According to r2SCAN+rVV10, the reaction O-H* + O-Ti(NMe2)3* → (O)2Ti(NMe2)2* + HNMe2 (later ligand exchange; following O-H* + Ti(NMe2)4 → O-Ti(NMe2)3* + HNMe2; the grafted Ti is bonded to one O and one OH of the surface) on hexagonal La$_2$O$_3$(0001) hydroxylated to 10.0 OH/nm² (1.20 nm² supercell) has a d(H–N) at the TS (bond formed) of 1.29 angstrom, a transition-state interatomic distance of the O–H bond broken in the reaction of 1.24 angstrom, a transition-state interatomic distance of the Ti–N bond broken in the reaction of 2.19 angstrom and a ν$_i$(TS), lower bound of 875 cm⁻¹.
According to r2SCAN+rVV10, the band of the bend of OH bonded to two Hf (the higher in wavenumber of 2 such; 3 modes per cell) at the reacting site before the step O-H* + TaCl5 → O-TaCl4* + HCl on hydroxyl-terminated monoclinic HfO$_2$(-111) with 2.3 terminal and 2.3 bridged OH per nm² (1.3 nm² surface cell) (remark: such values missed their lab check in r2SCAN+rVV10) has an ω$_{harm}$ (lowest mode of the band) of 1080 cm⁻¹ and a highest harmonic normal-mode frequency within the band of 1089 cm⁻¹.
According to LDA on r2SCAN+rVV10 geometries, an isolated AlN(100) slab of 8 cation planes built from the B1 (Fm-3m) phase (2×2 slab model with a 32 Å² cross section, 3 H$_2$O added to each of its two faces) (remark: not checked against measurements; it may have no barrier to the lower form; sensitive to the arrangement of H; only metastable) has an absolute value of the vacuum-level discontinuity across the film of 0.00 eV.
According to r2SCAN, an O atom (bonded to 4 In; to 2 In and 1 Ga without the defect; 1.73 Å from the defect) at an O vacancy (charge +2; the missing O was bonded to 4 In; nearest metals In at 2.0 Å, In at 2.3 Å, In at 2.5 Å, In at 2.6 Å and In at 3.1 Å) in amorphous indium gallium zinc oxide with an atomic ratio of In:Ga:Zn = 4:1:1 (remark: not checked against measurements; a learned potential made the glass; includes a lasting rearrangement of the glass; without the cell's charged background, about 0.2 eV higher per unit of positive charge; with the core hole its sign may differ) has an O 1s XPS binding energy shift (initial-state approximation) referenced to the mean of all O sites in the defect-free film of 0.40 eV and an initial-state ΔBE(O 1s) vs. the same atom without the defect of 0.42 eV.
At the rev-vdW-DF2 level, atomic H adsorbed on Al/Co-terminated CoAl(110) precovered with 6.6 AlCl per nm² (0.91 nm² cell) shows a shortest interfacial H–Co bond, adsorbate H to surface Co of 1.66 angstrom.
According to r2SCAN+rVV10, Si(100) slab with N surface coverage of 3.4 atoms per square nanometre, built from the bare p(2×2) surface with buckled dimers (1.18 nm² supercell) (remark: a rebuilt layer, which a real surface needn't reach) has an average Bader charge of added N bonded to 3 Si, at least one of which lies more than 0.6 Å above it of -2.35 e and an average distance between added N and its bonded Si neighbors (3 in all, at least one more than 0.6 Å above it) of 1.759 angstrom.
According to HSE06 on r2SCAN geometries, a Ga atom (with a share of the trapped electrons; neighbours O at 1.86, 1.87 and 2.00 Å; nearest metal Ga at 2.47 Å; 1.52 Å from the defect) at an O vacancy (charge 0; the missing O was bonded to 3 Ga; nearest metals Ga at 1.5 Å, Ga at 1.7 Å, Ga at 2.5 Å, Ga at 3.3 Å and Ga at 3.5 Å) in amorphous indium gallium zinc oxide with an atomic ratio of In:Ga:Zn = 1:4:1 (remark: such values missed their lab check; a learned potential made the glass) has a ⁷¹Ga quadrupole coupling C_Q (eQV_zz/h) of 24.1 MHz and an electric field gradient asymmetry parameter of 0.59.
According to r2SCAN, antipolar orthorhombic (Pbca) Hf0.5Zr0.5O2 with La on 12.5% of the cation sites and compensating vacancies on 3.12% of the O sites (clamped to the polar phase's (111) plane at -2% biaxial strain, in its own lowest orientation, one quasi-random Hf14Zr14La4O62 cell) (remark: not checked against measurements) has a shortest cell edge in the pseudocubic setting of 5.060 angstrom, an intermediate-length cell edge in the pseudocubic setting of 5.165 angstrom and a pseudocubic long-axis length of 5.278 angstrom.
According to RPBE//rev-vdW-DF2, HCOOH(ads) → HCOO(ads) + H(ads) on Mo(110) at a N(CH$_3$)$_2$ precoverage of 2.7 nm⁻² (supercell area of 1.12 nm²) (remark: not checked against measurements) has a reaction energy E$_{rxn}$, non-interacting separate adsorbates of -1.41 eV.
According to RPBE on r2SCAN geometries, Ga diffusing by the vacancy mechanism in cubic intermetallic OsAl [Pm-3m] (substitutional on the Os site, paired with V_Os) (remark: not checked against measurements) has a vacancy–solute binding energy, positive for attraction of 0.27 eV.
At the r2SCAN with a full core hole level, an O atom (neighbours Ga at 1.86 Å (which has 4 O), Zn at 1.88 Å (4 O), Zn at 1.98 Å (4 O)) in amorphous InGaZnO4 of low density (5.53 g/cm³) (defect-free, quenched sample 5, 1 eV broadening, energy scale calibrated to ZnO's measured peak) (remark: not checked against measurements; a learned potential made the glass) shows an absolute height of the 1st of 4 peaks in the oxygen K-edge absorption spectrum of 1.01 Mb, a maximum cross-section σ$_{max}$ of O K-edge absorption peak 2 of 4 of 1.02 Mb, a σ$_{abs}$ at the 3rd of 4 O K-edge peaks of 0.63 Mb and an O K-edge NEXAFS peak height (absolute cross section, 4th of 4 peaks) of 0.46 Mb.
At the B3LYP-D4/C-PCM level, the third transition state in the aqueous cleavage of the Si-O bond of Si(OH)$_2$F-OSi(OH)$_3$ (a cluster model of SiO$_2$) by water (helped by HF) (3 further explicit waters, etchant at 1 mol/L, associative path; at this point: Si-O breaks) shows a silicon–oxygen separation along the bond to the leaving group of 2.286 angstrom and a magnitude of the unstable-mode frequency of 126 cm⁻¹.
At the ωB97X-D3(BJ) level, the transition state of the gas-phase abstraction Zr(N(CH3)2)4 + H → Zr(CH3NCH2)(N(CH3)2)3 + H2 (reaction path with spin multiplicity 2) shows an abs(ν$_{imag}$) of 1073 cm⁻¹, an overall charge on the first reactant's atoms by Hirshfeld (stockholder) partitioning of 0.07 e and a summed atomic spin populations Σρ_spin of the reactant 1 fragment of 0.48.
At the PBEsol with a finer k-mesh on r2SCAN+rVV10 geometries level, a shorted capacitor of polar (Pca21) Hf0.5Zr0.5O2 (111) between Rh(111) electrodes (6 cation planes thick, ordered alloy, fcc Rh strained to fit the film, abrupt single-domain model, polarization counted from cubic fluorite, with 1 O added for each outermost cation at its top interface, polarized toward the top interface) (remark: the same calculation in HSE06 missed its lab check) shows an electron SBH at the interface on the tail side of the polarization vector of 1.90 eV, an E$_C$ − E$_F$ at the interface that the polarisation points towards of 2.58 eV, an E$_F$ − E$_V$ at the interface that the polarisation points away from of 2.13 eV and a hole Schottky barrier height with polarization pointing toward the interface of 1.46 eV.
According to PBEsol on HSE06 geometries, the Pt$_\text{i}$ defect in 4H-carborundum (4H polytype, charge +1, spin 1/2, about C1 symmetry, nucleus: Si with 4 C at 1.85 to 1.93 Å and 1 Pt at 2.53 Å, 1.87 Å from the atom with the most spin) has a net spin within the atom's Voronoi cell of 0.013 electrons.
According to RPBE, an O vacancy near the interface of amorphous SiO2 on monolayer MoS2 (4.5 Å into the amorphous SiO2 from interface 1, total charge 0, reaction: Si-Si + H2O → Si-OH + H-Si) (remark: one path at one site in one model; may include a change elsewhere in the stack; the reactants have a lower arrangement; not checked against measurements) has an IS energy referenced to the separated reactants, neutral site and gas-phase H$_2$O of -0.10 eV.